[r2SCAN+rVV10] WTlOBr4 (space group C2/m), neutral Br vacancy (site 1 of 2), 28-atom cell: mean outward shift of the defect site's first shell of neighbours = 0.369 Å, largest shift of a host atom = 0.370 Å
[r2SCAN] HfTiMoNi, (110) film, thickness of about 9 Å, with substitution of the outermost Ni by Co (remark: doubtful): magnetic moment = 0.14 μB per atom
[HSE06] MgNbOsGa (space group F-43m, cubic): calculated widest gap near the Fermi level = 0.971 eV, calculated gap between filled and empty levels = 0.971 eV
[PBEsol] Ag4Bi2Sb2TeSe7 (space group P1, triclinic), pair in the middle configuration (remark: doubtful: the reference from which the result counts may be unsound): interaction energy of the pair (negative for attraction) = 0.009 eV
[PBEsol] HfZr2 (space group P6/mmm, hexagonal), neutral Zr(Hf) defect, supercell size: 36 atoms, chemical potential limit: Zr-rich: formation energy = -0.03 eV
[PET-OMAD-S (machine-learned potential)] TaMo3 (space group Immm): volume = 15.8 Å³ per atom
[PET-OMat-S (machine-learned potential)] TaCoCuAl (space group F-43m, cubic), Mn(Co) defect, substitution level 1/8: substitution energy = 0.42 eV
[PBEsol] V3CoNi2 (space group P4/mmm, tetragonal): density of states within about 0.2 eV of the Fermi level = 0.979 states/eV per atom, shear modulus (Hill average) = 85.66 GPa, Young's modulus (Hill average) = 229.0 GPa, elastic constant C11 = 404.7 GPa, elastic constant C12 = 115.0 GPa, elastic constant C13 = 171.5 GPa
[r2SCAN] Ga2Se3 (space group C2/m), sheet, 1 layer: electron effective mass = 0.21 electron masses
[HSE06] PuSb (space group Fm-3m, cubic), (001) surface plane, 12.3 Å thin film: magnetic moment = 2.50 μB per atom
[PBEsol] stannite Cu2ZnGeSe4 (space group I-42m, tetragonal), Co(Cu) defect, substitution level 1/8 (remark: doubtful: the moment doesn't fit the electron count, so bands are partly filled on this k-mesh): net spin moment of the cell = 2.369 μB, largest spin moment on one atom = 1.767 μB
[r2SCAN] Cd4ZnSe2Te3 (space group C2, monoclinic), Sb(Te) defect (site 3 of 3), substitution level 1/9: lattice constant a = 6.265 Å, lattice constant b = 31.83 Å, lattice constant c = 4.389 Å, mean distance from the doped site to its 4 nearest neighbours = 2.702 Å, change in volume per atom = -0.151 %
[HSE06] FrPbCO3F (space group P-6m2, hexagonal), neutral V(Fr) defect, relative to the pure elements, supercell of 28 atoms (remark: doubtful: it includes the strain energy of another functional's geometry): formation energy = 5.02 eV
[PBEsol] BaSrNiPtPb6 (space group Amm2, orthorhombic): bulk modulus = 56 GPa
[PBEsol] PrCu2Sn2 (space group P4/nmm), (100) surface, 6.6 Å film: surface energy = 1.09 J/m²
[PBEsol] Y6GaAs2Se3 (space group C2/m), neutral Y vacancy (next to 2 As, 1 Ga and 3 Se), 36-atom cell, from the pure elements (remark: doubtful: it relaxed to a cell whose proportions differ from the given one's by over 8%): formation energy = 3.42 eV
[PBEsol] Mo2CoB2, (100) film, thickness of about 11 Å, with substitution of the outermost Co by Rh: calculated band gap = 0.00 eV
[HSE06] Ga2S2Te (space group I41md), As substituting for Te, 1 in 6: calculated gap between filled and empty levels = 1.499 eV, net spin moment of the cell = 1 μB, largest spin moment on one atom = 0.458 μB
[EAM (force field)] Ta4Au (space group Fmmm, orthorhombic), (010) surface plane, 9.0 Å thin film: surface energy = 1.71 J/m²
[PBEsol] La2PdNiCu (space group P21/m, monoclinic), (010) surface plane, 4.1 Å thin film: density of states within about 0.2 eV of the Fermi level = 0.891 states/eV per atom
[SCAN+rVV10] MgCd2SeTe2 (space group P3m1, trigonal), neutral V(Te) defect (site 1 of 4), relative to the pure elements, supercell of 36 atoms (remark: doubtful: it includes the strain energy of another functional's geometry): formation energy = 3.38 eV
[PET-OMat-S (machine-learned potential)] Ag4Al5 (space group C2/m, monoclinic), Pd(Ag) defect (next to 5 Ag and 7 Al), substitution level 1/12: substitution energy = -1.52 eV
[HSE06] Hf5IrGa2 (space group Fmmm): density of states within about 0.4 eV of the Fermi level = 0.798 states/eV per atom
[PBEsol+DMFT] Cs2LiCrI6 (space group P-3m1, trigonal): largest lasting moment of a d shell in the paramagnet = 3.388 μB, largest instantaneous moment of a d shell = 3.565 μB
[PBEsol] BaMg2Zn2Ge2 (space group R-3m, rhombohedral), Ga(Ge) defect, substitution level 1/8: substitution energy = 0.09 eV
[r2SCAN] Ni3ZnN (space group Pm-3m, cubic), B(N) defect, substitution level 1/8: lattice constant a = 3.736 Å, mean distance from the doped site to its 6 nearest neighbours = 1.892 Å, change in volume per atom = 0.468 %
[rVV10] Zr4CN3 (space group P4/mmm, tetragonal), (110) surface plane, 9.2 Å thin film (remark: doubtful: it includes the strain energy of another functional's geometry): surface energy = 1.68 J/m²
[r2SCAN] MgCdSe2 (space group I-42d, tetragonal): formation energy = -1.11 eV per atom
[HSE06] NbPtGe (space group P-6m2, hexagonal), (11-20) surface plane, 8.6 Å thin film (remark: doubtful): work function = 4.57 eV
[r2SCAN] Cs4Se2TeS3 (space group P1, triclinic) (remark: doubtful): hole mass (harmonic mean over directions) = 2.659 m_e
[LDA] Pt2CuIn4 (space group R-3m), (10-11) surface, 7.4 Å film (remark: doubtful: it includes the strain energy of another functional's geometry): surface energy = 0.92 J/m²
[r2SCAN] Pb5Sn2S7 (space group P-1, triclinic), (010) surface plane, 13.0 Å thin film: calculated smallest direct gap = 1.105 eV